Calculations on Mg2SeI2 [P-3m1, no. 164] with HISS+SOC yield a calculated min. direct gap of 4.010 eV.
Calculations on the (11-20) surface of Cd4ZnS5 [R3m] (8.1 Å film) with HSE06 yield an IP of 6.63 eV.